| formula | system | functional | remark | result |
|---|---|---|---|---|
| α-quartz SiO2(0001) slab at a geminal hydroxyl coverage of 9.7 OH/nm² | etch step (*O)SiCl3 + HCl(g) + H2O(g) → *OH + H2O(g) + SiCl4(g) (HCl breaking the last Si-O back bond, with H2O as the proton's relay; once the site has reacted with 1 HCl), 1.44 nm² cell | HSE06-D3(BJ)//r2SCAN+rVV10 with a CCSD(T) cluster correction | not checked against measurements; a lower adsorbed state, with the proton already passed, may exist | ΔE_ads of the co-adsorbed reactant pair (negative if favorable) -0.77 eV |
| Si(100)-(2×1), with one H on each dimer atom | etch step (*Ge)2(*SiH)SiF + HF(g) + H2O(g) → (*Ge)2SiF2 + *SiH2 + H2O(g) (HF breaking the Si-Si dimer bond, with H2O as the proton's relay; Ge in place of two of the site's Si neighbours), 1.18 nm² cell | rev-vdW-DF2//r2SCAN+rVV10 | not checked against measurements | pre-reaction coadsorption energy of both molecules, negative when bound -0.74 eV; reaction energy from the separated reactants to the separated products -1.43 eV; energy of reaction from the isolated reactants to the adsorbed products, without desorption -1.62 eV; reaction energy of the product desorption step 0.20 eV |